DFT results

Compound & Method & a$_{iso}$(¹³C) at C1 [MHz] \\
\hline
diamond NV⁻ (side Si + back Si, strain ε = (−0.7, +2, +0.5)%) & r2SCAN hyperfine tensor with core polarisation & 179 \\